DFT results

Task: estimate the r²SCAN+rVV10 result for Rb3Ga2AlTe6 [C2/c].
Answer: magnetic moment 0.00 μB per atom

Q: What does HSE06 give for BiAsTe3 [P21/m]?
A: The computed least direct gap is 1.13 eV.

Task: estimate the a learned potential (on structures that it relaxed and DFT didn't) result for LiFeSnO4 [Pnma] (ion: Li, by: vacancy, directions: 1).
Answer: migration barrier for Li by vacancies along the easiest path, by a learned potential 0.23 eV

Task: estimate the r²SCAN result for cubic perovskite BaZrO3.
Answer: hole self-trapping energy 0.35 eV and depth of the self-trapped hole's level 1.35 eV

Task: estimate the r²SCAN+U+rVV10 result for WMoO6 [Pmn21].
Answer: volume 12.3 Å³ per atom

Q: What does r²SCAN give for CoScO3 [Pnma]?
A: The bulk modulus is 239 GPa.

Task: estimate the HSE06 result for CaSi4O9 [C2].
Answer: computed least direct gap 6.80 eV

Q: What does r²SCAN give for MgTa2C3 [C2/m]?
A: The formation energy is -0.35 eV per atom.

Q: What does r²SCAN+U give for K2TiCl4 [Pbam]?
A: The formation energy is -2.08 eV per atom.

Task: estimate the r²SCAN result for Zn2InAl6As7Te2 [Cmc21].
Answer: density 4.45 g/cm³ and cohesive energy 3.42 eV/atom

Q: What does r²SCAN give for HoWO4Br [P-1]?
A: The density is 6.61 g/cm³ and the energy above competing phases is -10 meV/atom.

Q: What does HSE06 give for ThZr2O6 [P-1]?
A: The computed band gap is 5.56 eV.

Q: What does HSE06 give for Th4Fe4AlSi3 [P4mm]?
A: The computed band gap is 0.00 eV.

Task: estimate the r²SCAN result for Ti29TaN31 [P3m1].
Answer: volume 9.5 Å³ per atom

Q: What does the study of a defect (r²SCAN, against HSE06's band edges) give for a nitrogen atom occupying an oxygen lattice site in SrO [P63/mmc]?
A: The defect's formation energy in mid-gap, under the growth that favours it is 1.25 eV.

Q: What does r²SCAN+U give for Ni6V2O9 [R-3]?
A: The formation energy is -1.56 eV per atom.

Q: What does r²SCAN, over all directions give for Ga2Se5 [C2/m]?
A: The electron effective mass is 0.24 electron masses.

Q: What does r²SCAN+rVV10 give for the (010) surface of LaReO4(CO3) [Pca21]?
A: The surface energy is 0.27 J/m².

Q: What does HSE06 give for Sr2Ca3Cr2O7 [Immm]?
A: The computed least direct gap is 2.64 eV.

Task: estimate the r²SCAN result for KSc8Ta8C12Br8 [P-3m1].
Answer: volume 17.0 Å³ per atom

Q: What does r²SCAN give for a neutral C vacancy in UZr2C3 [C2/m] (C-rich)?
A: The formation energy is 1.94 eV.

Q: What does r²SCAN give for YGe3(130) surface [Cmcm]?
A: The work function is 4.01 eV.

Q: What does r²SCAN give for CaNi10Zn19 [P-1]?
A: The formation energy is -0.18 eV per atom.

Q: What does r²SCAN+rVV10 give for ZnAl2O4 spinel [Fd-3m]?
A: The density is 4.65 g/cm³, the energy above competing phases is -66 meV/atom and the cohesive energy is 5.88 eV/atom.
Measurements on ZnAl2O4 (Fd-3m) find a density of 4.6 g/cm³ (gahnite, cubic spinel, mineral, specific gravity).